{"formula": "4H-SiC", "sg": "P63mc, no. 186", "case": "Ni_{Si}, 4H polytype, charge 0, spin 1, on the hexagonal site of Si, about Cs symmetry, nucleus: C with 4 Si at 1.88 to 1.89 Å, 4.75 Å from the atom with the most spin", "xc": "HSE06 hybrid DFT", "¹³C hyperfine A-tensor eigenvalue closest to zero [MHz]": 4.14, "intermediate-magnitude principal value of the ¹³C hyperfine tensor [MHz]": 4.22, "A(¹³C) principal value (largest in magnitude) [MHz]": 7.67, "part of the ¹³C hyperfine constant a_iso due to core-electron spin polarization [MHz]": -1.04}
{"formula": "cubic diamond (C)", "case": "Cl_{C}, charge 0, spin 3/2, about C2v symmetry, nucleus: C with 4 C at 1.52 to 1.55 Å, 4.58 Å from the atom with the most spin, mean of 2 alike", "xc": "HSE06 hybrid DFT", "remark": "the ground state is unsure", "¹³C hyperfine A-tensor eigenvalue closest to zero [MHz]": 9.91, "intermediate-magnitude principal value of the ¹³C hyperfine tensor [MHz]": 9.96, "A(¹³C) principal value (largest in magnitude) [MHz]": 12.7, "part of the ¹³C hyperfine constant a_iso due to core-electron spin polarization [MHz]": -0.54}
{"formula": "diamond cubic Si", "case": "(C_{Si}–Co_{i}) defect complex, charge 0, spin 1/2, about C2v symmetry, nucleus: C with 4 Si at 1.97 to 1.99 Å, part of the defect, 3.12 Å from the atom with the most spin", "xc": "HSE06 hybrid DFT", "¹³C hyperfine A-tensor eigenvalue closest to zero [MHz]": -47.9, "intermediate-magnitude principal value of the ¹³C hyperfine tensor [MHz]": -49.6, "A(¹³C) principal value (largest in magnitude) [MHz]": -49.8, "part of the ¹³C hyperfine constant a_iso due to core-electron spin polarization [MHz]": 1.11}